First-principles data

rev-vdW-DF2 predicts that SiH2I2* → SiH2I* + I* on Br-precovered, Si-terminated Mo3Si(110) (7.4 Br/nm²) (1.35 nm² cell) (remark: the layer rearranges into a higher form than its reference, and a lower one may exist) has a length of the breaking Si-I bond in the transition state of 2.89 Å, a magnitude of the TS imaginary frequency with the slab atoms held fixed of 195 cm⁻¹, a Q_ads^TS (Bader, net) of 0.02 e and a ZPE difference between transition state and initial state of -0.04 eV.

DLPNO-CCSD(T)/CBS//B3LYP-D4 plus ωB97M-V/SMD solvation gives the aqueous oxidation of the Si-Si bond of Si(OH)3-SiH2F (a cluster model of silicon) by H2O2 (3 further explicit waters, etchant at 1 mol/L, multistep oxidation) (remark: this method missed its lab check; in ωB97M-V/SMD it lies below a neighboring minimum, so is no barrier from that side) a ΔG‡(TS1) vs. separated reactants (Si–O formation + H transfer, 25 °C) of 47.4 kJ mol⁻¹.

DFT-HSE06 predicts that B on Si's site with added H near the interface of SiO2 on Si(001) (model 3) (7.7 Å into the Si from interface 1) (remark: one site in one model; not checked against measurements) has an energy of passivation with H2 molecules as the source or sink of atoms (EF midway between the Si VBM and CBM, negative if exothermic) of 0.54 eV.

r²SCAN on HSE06 geometries gives W on Hf's site next to a vacancy of O in HfZrO4 (space group Pc) (polar orthorhombic phase, Hf and Zr in alternate (001) planes, charge 0, spin 1, on the O site with 2 Hf and 2 Zr at a mean 2.19 Å, about C1 symmetry, nucleus: Zr with 7 O at 2.04 to 2.29 Å, 3.46 Å from the atom with the most spin) (remark: hardly checked against measurements for such a metal; the isotropic part is numerically unsure by about 3 MHz; the isotropic part lacks core polarization; in a test radical the isotropic part was over 25% off the all-electron value) a ⁹¹Zr Fermi contact term A_iso of -4.93 MHz.

DFT-HSE06 predicts that interstitial O near the monoclinic HfO2(001)/amorphous SiO2 interface (0.1 Å into the amorphous SiO2 from interface 2, bonded to 2 Si at charge 0, bonded to 2 Si at charge -2, Fermi level at the VBM of monoclinic HfO2, against O2 molecules) (remark: one site in one model; the defect moves or rebonds away from this site; its depth differs with its charge; not checked against measurements) has a formation energy, charge state -1 of 3.93 eV.

rev-vdW-DF2 gives Nb in place of one Cu atom 1.8 Å below the Cu(100) surface a h_Nb above the clean-surface top atomic plane of -1.63 Å, a Nb offset from the lattice site of 0.12 Å, a nearest-neighbor Nb–Cu distance of 2.58 Å, a Nb Bader charge of 0.98 e and a Δr_max (host atoms) of 0.18 Å.

transition-state theory with Eckart tunneling on PBE0-D3(BJ)//ωB97X-D3(BJ) gives the homogeneous gas reaction in which TaH(CH3)2Cl2 and BH3 swap ligands to yield TaH2(CH3)Cl2 and BH2CH3 (remark: not checked against measurements; in ωB97M-V at 300 °C it's limited by collisions, so only an upper bound; overstated, as the saddle lies below the reactants; the pair may be trapped as a complex) a log10 k at 100 °C (high-pressure limit, k in cm³ molecule⁻¹ s⁻¹) of -9.2, a log10 k at 200 °C (high-pressure limit, k in cm³ molecule⁻¹ s⁻¹) of -9.2, a log10 k at 300 °C (high-pressure limit, k in cm³ molecule⁻¹ s⁻¹) of -9.1 and a log10 k at 400 °C (high-pressure limit, k in cm³ molecule⁻¹ s⁻¹) of -9.1.

RPBE//rev-vdW-DF2 predicts that the reaction AlClI2* → AlClI* + I* on Al/Cu-terminated η2-CuAl(001) (axes b < c < a) has an energy barrier for the surface reaction from the adsorbed initial state of 0.33 eV and a transition-state level on the energy profile, with the gas-phase reactant as zero of -1.11 eV.